YAg2Ga (P63/mmc)
functional: DFT-r2SCAN
real permittivity ε′ at 633 nm: 4.5
imaginary part of the relative permittivity at 633 nm: 13

TiSbS2 (R-3m)
functional: DFT-r2SCAN
real permittivity ε′ at 633 nm: -5.5
imaginary part of the relative permittivity at 633 nm: 11

La2NiGa3 (Fmmm)
functional: DFT-r2SCAN
real permittivity ε′ at 633 nm: 0.23
imaginary part of the relative permittivity at 633 nm: 12

Sr2Au6Ga (Fm-3m)
functional: DFT-r2SCAN
real permittivity ε′ at 633 nm: -6.8
imaginary part of the relative permittivity at 633 nm: 20

IrSi2 (Cmce)
functional: DFT-r2SCAN
real permittivity ε′ at 633 nm: 3.4
imaginary part of the relative permittivity at 633 nm: 12

Hf4AuC2 (Cmcm)
functional: DFT-r2SCAN
real permittivity ε′ at 633 nm: -0.91
imaginary part of the relative permittivity at 633 nm: 12

PrNiIn4 (Cmcm)
functional: DFT-r2SCAN
real permittivity ε′ at 633 nm: -2.4
imaginary part of the relative permittivity at 633 nm: 27

CuRh2O4 (I41/amd)
functional: DFT-r2SCAN
real permittivity ε′ at 633 nm: 8.7
imaginary part of the relative permittivity at 633 nm: 5.8

CaIn2N2 (R-3m)
functional: DFT-r2SCAN
real permittivity ε′ at 633 nm: 7.8
imaginary part of the relative permittivity at 633 nm: 12

Mg2AgZnGa (P21/m)
functional: DFT-r2SCAN
real permittivity ε′ at 633 nm: -16
imaginary part of the relative permittivity at 633 nm: 28

Sr5AuZn4 (P4/mmm)
functional: DFT-r2SCAN
real permittivity ε′ at 633 nm: -5.3
imaginary part of the relative permittivity at 633 nm: 9.4

V6IrAs (Pm-3)
functional: DFT-r2SCAN
real permittivity ε′ at 633 nm: -8.7
imaginary part of the relative permittivity at 633 nm: 37

Ba2InGa4Al3 (P-4m2)
functional: DFT-r2SCAN
real permittivity ε′ at 633 nm: 4.9
imaginary part of the relative permittivity at 633 nm: 31

AgHf4Te8 (F-43m)
functional: r2SCAN+rVV10
real permittivity ε′ at 633 nm: 7.3
imaginary part of the relative permittivity at 633 nm: 15

MoMnRh2 (I4/mmm)
functional: DFT-r2SCAN
real permittivity ε′ at 633 nm: 6.4
imaginary part of the relative permittivity at 633 nm: 42

Sc3CoRu2Ga3 (P-62m)
functional: DFT-r2SCAN
real permittivity ε′ at 633 nm: -0.56
imaginary part of the relative permittivity at 633 nm: 17

Co3Pd (P63/mmc)
functional: DFT-r2SCAN
real permittivity ε′ at 633 nm: -15
imaginary part of the relative permittivity at 633 nm: 37

Sc2TiPd9 (P4/mmm)
functional: DFT-r2SCAN
real permittivity ε′ at 633 nm: 6.5
imaginary part of the relative permittivity at 633 nm: 34

Ba2Au5Ga3 (P-4m2)
functional: DFT-r2SCAN
real permittivity ε′ at 633 nm: -11
imaginary part of the relative permittivity at 633 nm: 17

Mn2Ni (I41/amd)
functional: DFT-r2SCAN
real permittivity ε′ at 633 nm: 5.9
imaginary part of the relative permittivity at 633 nm: 33

Co2In2Ga (Immm)
functional: DFT-r2SCAN
real permittivity ε′ at 633 nm: 3.5
imaginary part of the relative permittivity at 633 nm: 19

Rb2PaW3O12 (R-3m)
functional: DFT-r2SCAN
real permittivity ε′ at 633 nm: 4.2
imaginary part of the relative permittivity at 633 nm: 0.11

Ca3Ni6Cu2Al (R-3m)
functional: DFT-r2SCAN
real permittivity ε′ at 633 nm: -8.8
imaginary part of the relative permittivity at 633 nm: 18

HfNi6Ga (P4/mmm)
functional: DFT-r2SCAN
real permittivity ε′ at 633 nm: -8.2
imaginary part of the relative permittivity at 633 nm: 35

Ba2Sn3Bi2 (C2/m)
functional: r2SCAN+rVV10
real permittivity ε′ at 633 nm: -5.2
imaginary part of the relative permittivity at 633 nm: 20

TiWC2 (R-3m)
functional: DFT-r2SCAN
real permittivity ε′ at 633 nm: -1.6
imaginary part of the relative permittivity at 633 nm: 11

Ca4Cd3In (I4/mmm)
functional: DFT-r2SCAN
real permittivity ε′ at 633 nm: -2.0
imaginary part of the relative permittivity at 633 nm: 8.8

Ti2NbC3 (Pnma)
functional: DFT-r2SCAN
real permittivity ε′ at 633 nm: 11
imaginary part of the relative permittivity at 633 nm: 10

Ag6Zn6Bi (Immm)
functional: DFT-r2SCAN
real permittivity ε′ at 633 nm: -19
imaginary part of the relative permittivity at 633 nm: 39

Y3Si4 (Cmcm)
functional: DFT-r2SCAN
real permittivity ε′ at 633 nm: 0.32
imaginary part of the relative permittivity at 633 nm: 22

LaCo2SiP (I4mm)
functional: DFT-r2SCAN
real permittivity ε′ at 633 nm: 3.3
imaginary part of the relative permittivity at 633 nm: 14

Mg2Pd21P6 (Fm-3m)
functional: DFT-r2SCAN
real permittivity ε′ at 633 nm: -6.0
imaginary part of the relative permittivity at 633 nm: 19